Calculated properties

HSE06 run on o-HfO2 [Pca2_1], Al–vacancy defect pair (Al_Hf–V_O), charge 0, spin 1/2, on the O site with 4 Hf at a mean 2.18 Å, about C1 symmetry, nucleus: Hf with 6 O at 2.03 to 2.25 Å, 3.42 Å from the atom with the most spin (remark: the electron may be partly the host's own) finished: site spin magnetisation (Voronoi-cell integration) = 0.144 electrons, site-projected net spin of s character (PAW sphere) = 0.001 electrons, p-orbital spin population in the atom's PAW sphere = 0.004 electrons, d-orbital spin population in the atom's PAW sphere = 0.068 electrons
rev-vdW-DF2 run on HCOOH* → HCOO* + H* on Mo(110) precovered with 2.7 N(CH3)2/nm², 1.12 nm² cell finished: O–H distance in the transition state, breaking bond = 1.25 Å, rigid-slab imaginary frequency at the first-order saddle point, given as a positive number = 1279 cm^-1, q_Bader(ads) at the TS = -1.22 e, ZPVE correction to the forward barrier height = -0.18 eV
B3LYP-D4/C-PCM run on intermediate formed during Ga–O scission of the Ga2O3 model cluster Ga(OH)F(H2O)-OGa(OH)2(H2O) by aqueous HCl, 3 further explicit waters, etchant at 1 mol/L, its parts already together, a path on which the metal first binds the new group; at this point: with the bond whole and a new group other than water on the metal finished: angle subtended at the central atom by the added group and the leaving group = 89 deg
rev-vdW-DF2 run on the reaction HCO* → CH* + O* on Al/Co-terminated CoAl(110) precovered with 3.3 Al(CH3) per nm², 0.91 nm² cell (remark: this method missed its lab check on clean surfaces' barriers; the program warned about an electronic state) finished: activation energy from the adsorbed reactant = 0.52 eV, reverse activation energy relative to the separately adsorbed products = 1.26 eV, difference in gas-referenced transition-state energy between the covered and clean surfaces (covered − clean) = 0.03 eV
ωB97M-V//ωB97X-D3(BJ) run on the gas-phase ligand exchange Mo(CH3)Cl4 + Al(CH3)3 → Mo(CH3)2Cl3 + Al(CH3)2Cl (remark: not checked against measurements) finished: heat of reaction ΔH at 298 K = -91.0 kJ/mol, Gibbs free energy change for the reaction at 100 °C and 1 bar = -89.1 kJ/mol, Gibbs free energy change for the reaction at 200 °C and 1 bar = -89.2 kJ/mol, Gibbs free energy change for the reaction at 300 °C and 1 bar = -89.5 kJ/mol, Gibbs free energy change for the reaction at 400 °C and 1 bar = -89.8 kJ/mol
r2SCAN+rVV10 run on CoSi2(111) (Si/Co/Si trilayer termination) + 16.4 O/nm² (adsorbed on the bare surface), 1.10 nm² cell (remark: a rebuilt layer, which a real surface needn't reach; from a provisional projection; the slab may be too thin) finished: avg. ICOHP (Si–Co back bonds, intact), before modification, surface Si binding 1 added O = -1.79 eV, final-state average ICOHP of the unbroken back bonds to Co of surface Si atoms having 1 added O neighbors = -2.26 eV
r2SCAN run on amorphous InGaO_x (In/Ga = 2/1), O atom (bonded to 2 In and 1 Ga; 2.94 Å from the defect) at an O vacancy holding one H (charge -1; as H on metal; the missing O was bonded to 2 In and 2 Ga; nearest metals In at 1.9 Å, Ga at 2.1 Å, In at 2.2 Å, Ga at 2.3 Å and Ga at 3.4 Å) (remark: such values missed their lab check; a learned potential made the glass; it may ionize in a larger cell; metals trap two of the electrons, and in HSE06 such forms are almost never as stable as charge +1; includes a lasting rearrangement of the glass) finished: electric quadrupole coupling constant C_Q of the O-17 nucleus = 5.42 MHz, EFG asymmetry parameter η = 0.35
optB88-vdW//rev-vdW-DF2 run on CHOH adsorbed on Mo/Si-terminated tetragonal MoSi2(110) (remark: the same calculation in rev-vdW-DF2 missed its lab check) finished: energy of formation from CH4(g), H2O(g) and H2(g) = 1.42 eV
binary-encounter-Bethe (BEB) theory on G0W0 levels//ωB97X-D3(BJ) run on gaseous Pt(CO)3(PH3), name: tricarbonyl(phosphine)platinum (remark: not checked against measurements) finished: peak electron-impact total ionization cross section (TICS) = 20.7 Å², position of the maximum in the electron ionisation cross-section = 78 eV
HSE06-D3(BJ)//r2SCAN+rVV10 run on zinc-blende-structure ZnS(110), clean, etch step *SH + *SH → *S + H2S(g) (H2S forming from SH and a neighbouring SH; once the site has reacted with 2 HBr), 1.22 nm² cell (remark: not checked against measurements; the initial surface may have a lower form) finished: activation energy Ea = 1.18 eV, activation energy of the reverse reaction, measured from the adsorbed products = 1.07 eV
PBEsol on r2SCAN+rVV10 geometries run on short-circuited Mo(110)/Pca2_1-Hf0.5Zr0.5O2(001)/Mo(110) heterostructure, 8 cation planes thick, ordered alloy, bcc Mo strained to fit the film, abrupt single-domain model, polarization counted from cubic fluorite, with Ru in place of the metal of the electrode's first plane at its top interface, polarized toward the top interface (remark: not checked against measurements; an electrode reconstructed) finished: shift in the top-interface electron SBH from the unmodified interface's = 1.03 eV
HSE06 run on 4H-SiC, Sc–C defect pair (Sc_Si–C_i), 4H polytype, charge -2, spin 1/2, on the quasi-cubic site of Si, about Cs symmetry finished: total carbon spin population = 0.70 electrons, total scandium spin population = 0.13 electrons, total silicon spin population = 0.17 electrons